Computed values

According to transition-state theory on r²SCAN+rVV10, RuO4 adsorbed on a full inhibitor layer of octylphosphonic acid (bound by OctPO3H2 + OH* → PC8H18O3* + H2O; 0.7 per nm²) on amorphous SiO2 with a methylated surface, used as a model of SiOCH, having 2.8 Si-CH3 and 1.4 OH per square nanometer (1.45 nm² cell) (remark: not checked against measurements; one patch of a glass that a learned potential made; the slab may have a lower form; with estimated vibrations) has a Arrhenius activation energy of molecular desorption (250 °C) of 0.40 eV, a log10 of the prefactor of molecular desorption in s⁻¹ (250 °C) of 15.4, a log10 of the rate constant of molecular desorption in s⁻¹ (150 °C) of 10.6, a log10 of the rate constant of molecular desorption in s⁻¹ (250 °C) of 11.6 and a log10 of the rate constant of molecular desorption in s⁻¹ (350 °C) of 12.2.